Formula & Case & Functional & Remark & Electron affinity (EA) [eV] \\
\hline
Bi2Te2Se & ultrathin sheet, constrained to the Bi2Te2S lattice & PBE+D3 & doubtful & 4.3 \\
W2Se3Te & ultrathin sheet & r2SCAN meta-GGA & doubtful & 3.7 \\
SnTiS4 & ultrathin sheet, constrained to the ZrSnS4 lattice & rev-vdW-DF2 & - & 6.5 \\
PbI2 & sheet & DFT (PBE) & - & 3.8 \\
Al2SeS & ultrathin sheet, constrained to the Ga2SeS lattice & DFT (PBEsol) & doubtful & 4.0 \\
GeSe & sheet & HSEsol & - & 4.2 \\
In6Se5S & ultrathin sheet & r2SCAN+D3(BJ) & - & 4.2 \\
GaIn3Te4 & ultrathin sheet, constrained to the In3GaSe4 lattice & DFT (PBE) & doubtful & 3.9 \\
Sn2SSe & ultrathin sheet & r2SCAN meta-GGA & - & 3.1 \\
BiSbSeTe2 & ultrathin sheet & SCAN & - & 4.6 \\
GaTe & sheet & HSE06@PBE & - & 3.5 \\
BiSb3Se2Te4 & ultrathin sheet & HSE06 hybrid DFT & - & 4.4 \\